formula, case, theory, remark, atom-projected weight of O at the conduction band edge E_C [%], conduction band edge spin splitting (minority minus majority) [eV]
AlAs (F-43m) with 6.25% of the As atoms replaced by O (1.4×10²¹ cm⁻³), "neutral impurities periodically arranged on sites of 3m symmetry, undoped crystal's r2SCAN cell dimensions, no spin-orbit interaction", DFT-r2SCAN, not checked against measurements, 0.7, 0.055